Computed values

compound; space group; system; method; remark; vacuum work function [eV]
AlMn5Nb4; P4/mmm; (110)-oriented surface, 6.4 Å thick film; hybrid DFT (HSE06); doubtful; 4.4
Ni2MgCa2; Immm; (100)-oriented surface, 12.4 Å thick film; DFT (r2SCAN); -; 3.1
AlAuMgCa; C2/m; (001)-oriented surface, 7.6 Å thick film; hybrid DFT (HSE06); -; 3.3
Sn6InCu3Au2; R-3; (11-20)-oriented surface, 11.2 Å thick film; hybrid DFT (HSE06); -; 4.3
Mg3Zn2; Immm; (100) surface, 8.8 Å film; DFT (r2SCAN); -; 4.1
ZnNi2Mo; -; (110) film, t ≈ 7 Å, outermost Mo atoms replaced with W; HISS; -; 4.4
InPdCa4; C2/c; (001)-oriented surface, 11.2 Å thick film; DFT-PBEsol; -; 2.9
Ag5Au6Ge; Immm; (001)-oriented surface, 6.1 Å thick film; SG4; -; 4.6
GaZnCuIr; -; (100) film, t ≈ 10 Å, outermost Cu atoms replaced with Au; DFT (r2SCAN); -; 4.6
chromium tetraboride; Pnnm; (001)-oriented surface, 7.1 Å thick film; DFT (LDA); -; 4.9
AgCu4; P4/nmm; (110) surface, 7.6 Å film; HSE12s; -; 4.3
Zr5Ti4Ir4; I4/m; (101) surface, 7.9 Å film; hybrid DFT (HSE06); -; 3.7
TeSe; P212121; (010)-oriented surface, 16.4 Å thick film; PBEsol+D3(BJ); -; 4.7
PdPt; P-6m2; (11-20)-oriented surface, 9.5 Å thick film; hybrid DFT (HSE06); -; 5.2
Hf4GaSnN2; P-6m2; (11-20) surface, 4.8 Å film; r2SCAN+SOC; -; 3.5
PtY2As2; P63mc; (10-10)-oriented surface, 14.7 Å thick film; hybrid DFT (HSE06); -; 3.4
L12 Pd3Ti; -; (311)-oriented surface, 7.0 Å thick film; DFT (r2SCAN); -; 4.4
Al3ZnTi2; P63/mmc; (10-10)-oriented surface, 13.3 Å thick film; DFT (r2SCAN); -; 4.2
Cu3Ag2Co; P-3m1; (10-10)-oriented surface, 9.2 Å thick film; DFT (r2SCAN); -; 4.3
fluorite-type Sn2Pt; -; (311)-oriented surface, 7.8 Å thick film; DFT-PBEsol; -; 4.5
Zn2AgPt2; -; (100) film, ≈7-Å-thick layer with the outermost Pt substituted by Ni, indices in the ordered crystal's lattice basis; DFT-PBEsol; -; 4.3
ZnPd5; P-62m; (10-10)-oriented surface, 4.1 Å thick film; DFT (LDA); -; 4.7
ordered InP0.5As0.5; P4/mmm; (110)-oriented surface, 5.6 Å thick film; PBEsol+D3(BJ); doubtful; 5.0
TiWO4; P21212; (100)-oriented surface, 7.0 Å thick film; DFT (r2SCAN); -; 5.3
ScHf2Rh4Zn; R-3m; (10-10) surface, 6.4 Å film; DFT (r2SCAN); -; 3.7
AgPd5Ca6; Cmmm; (010)-oriented surface, 22.3 Å thick film; r2SCAN+SOC; -; 2.9
Ta2NbAsP2; Amm2; (010) surface, 19.9 Å film; DFT-PBEsol; -; 4.2
Al3Fe2; I4/mmm; (001)-oriented surface, 21.4 Å thick film; WC; -; 3.1
Au5Hf3; P4/mmm; (110)-oriented surface, 7.4 Å thick film; r2SCAN+rVV10; -; 4.5
IrK2Cl2Br4; C2/m; (110)-oriented surface, 11.5 Å thick film; DFT (r2SCAN); -; 6.1
InCu4Au4; I4/m; (100)-oriented surface, 8.0 Å thick film; DFT-PBEsol; -; 4.5
NbW3Mo6; P21/m; (010) surface, 8.9 Å film; HSE12s; -; 4.7